{"compound": "Al2 Mn1 Ti1(1 0 2) slab", "space_group": "P4/mmm", "system": "Al2 Mn1 Ti1 termination above Al2 Mn1 Ti1", "method": "r2SCAN", "surface energy γ [J/m²]": 1.61}
{"compound": "Be2 N3 P1(0 1 0) slab", "space_group": "Cmc21", "system": "Be2 N3 P1 termination above Be2 N3 P1", "method": "r2SCAN", "surface energy γ [J/m²]": 1.95}
{"compound": "germanium", "system": "Bi_Ge-In_Ge complex", "method": "HSE06", "net spin moment at charge 0 [Bohr magnetons]": 0}
{"compound": "Cu1 In1 Mg1 Te3", "space_group": "Cm", "system": "In_Mg", "method": "HSE06", "transition level ε(+/0) measured from the VBM [eV]": 1.40, "transition level ε(+/0) measured down from the CBM [eV]": 0.02}
{"compound": "ordered CuIn0.5Al0.5S2", "space_group": "I-42m", "system": "Si_Al, in the growth that favours it most", "method": "r2SCAN with HSE06 band edges", "remark": "further charges may be stable", "E_f(q = +1, EF = E_VBM) [eV]": -0.56}
{"compound": "Hf3 Sc1 Si4(0 1 2) slab", "space_group": "Pm", "system": "2 Si termination above ScHf", "method": "r2SCAN", "work function Φ [eV]": 4.19}
{"compound": "barium tellurite", "space_group": "P21/m", "system": "V_O, site 2e at 0.85 0.25 0.89", "method": "DD-RSH-CAM", "remark": "further charges may be stable", "transition level ε(2+/0) measured from the VBM [eV]": 2.86, "transition level ε(2+/0) measured down from the CBM [eV]": 2.22, "transition level ε(0/-) measured from the VBM [eV]": 4.61, "transition level ε(0/-) measured down from the CBM [eV]": 0.48}
{"compound": "LiPdGaF6", "space_group": "P-31c", "system": "(10-10) surface, ending in LiF2 (out of LiGaF4) over GaF2 (out of LiGaF4) and Pd2F4", "method": "r2SCAN", "magnetization integrated within the sphere around each topmost Pd atom [Bohr magnetons]": 1.40}
{"compound": "chalcopyrite copper gallium selenide", "system": "V_Ga, in the growth that favours it most", "method": "r2SCAN with HSE06 band edges", "remark": "further charges may be stable", "E_f(q = 0, EF = E_VBM) [eV]": 2.49, "E_f(q = -1, EF = E_VBM) [eV]": 2.52, "E_f(q = -2, EF = E_VBM) [eV]": 2.85, "E_f(q = -3, EF = E_VBM) [eV]": 3.48}
{"compound": "4H-SiC", "space_group": "P63mc", "system": "P on C's site next to P on C's site", "method": "r2SCAN", "binding energy (P_C[+] + P_C[+] -> (P_C–P_C)[2+], energy cost of separating the pair) [eV]": -0.47}
{"compound": "barium hexahydroxocuprate(II)", "space_group": "P21/c", "system": "(0 0 1) surface plane, O termination above 2 H, Cu, a half-occupied layer of H and O, from the bulk band edges", "method": "HSE06", "ionization potential (IP) [eV]": 6.08}
{"compound": "anti-CdI2-type dititanium oxide", "space_group": "P-3m1", "system": "dilute solid solution of iridium", "method": "r2SCAN", "remark": "it replaces Ti", "ΔH_sol at saturation [eV]": 2.24, "volume difference relative to the pure host [Å³ per solute atom]": 3.5}